PBEsol run on LaY2LuO6 (space group P3m1), -0.5% biaxial strain in the (0001) plane finished: E(ε) − E(0) = 0.580 meV per atom, average of the two in-plane principal stresses (tension taken as positive) = -1.361 GPa
PET-OMAD-S (machine-learned potential) run on L12 TiRh3, uniaxial strain ∥ [001]: -1.5% finished: E(ε) − E(0) = 2.275 meV per atom, uniaxial stress (tension positive) = -3.497 GPa
PBEsol+D3 run on GaAl2P2As (space group I-4m2, No. 119), uniaxial strain ∥ [110]: +3% finished: E(ε) − E(0) = 4.867 meV per atom, uniaxial stress (tension positive) = 2.570 GPa
PBEsol run on In2Ga2S5Se (space group C2), -4.5% uniaxial strain along [100], other dimensions held finished: E(ε) − E(0) = 18.61 meV per atom, uniaxial stress (tension positive) = -6.826 GPa
vdW-DF3-opt1 run on InBPSb (space group R3m), -0.5% uniaxial strain along [0001] finished: E(ε) − E(0) = 0.301 meV per atom, uniaxial stress (tension positive) = -0.828 GPa
BLYP run on BaSiN2 (space group I-42d, No. 122), +2.4% (110) biaxial strain, out-of-plane dimension fixed finished: E(ε) − E(0) = 13.37 meV per atom, average of the two in-plane principal stresses (tension taken as positive) = 5.457 GPa
rVV10 run on MoSSe (space group Cm, No. 8), +0.75% equibiaxial strain in (100) finished: E(ε) − E(0) = 1.511 meV per atom, average of the two in-plane principal stresses (tension taken as positive) = 1.610 GPa
MACE-MPA-0 (machine-learned potential) run on 15R-SiC (space group R3m), +1.6% biaxial strain in the (11-20) plane, other dimensions held finished: E(ε) − E(0) = 9.157 meV per atom, average of the two in-plane principal stresses (tension taken as positive) = 8.420 GPa
MACE-MPA-0 (machine-learned potential) run on MoPt2Au2 (space group P-3m1, No. 164), uniaxial strain ∥ [1-100]: +2% finished: E(ε) − E(0) = 2.956 meV per atom, uniaxial stress (tension positive) = 2.824 GPa
PET-OMAD-S (machine-learned potential) run on In4AlPAs4 (space group Imm2, No. 44), uniaxial strain ∥ [100]: +1% finished: E(ε) − E(0) = 0.622 meV per atom, uniaxial stress (tension positive) = 0.743 GPa
r2SCAN run on InGa4As2Sb3 (space group Imm2, No. 44), +1% equibiaxial strain in (001) finished: E(ε) − E(0) = 1.546 meV per atom, average of the two in-plane principal stresses (tension taken as positive) = 0.891 GPa
HSEsol+SOC run on InSnSb (space group P63mc, No. 186), uniaxial strain ∥ [0001]: -1.2% finished: E(ε) − E(0) = 0.938 meV per atom, uniaxial stress (tension positive) = -0.720 GPa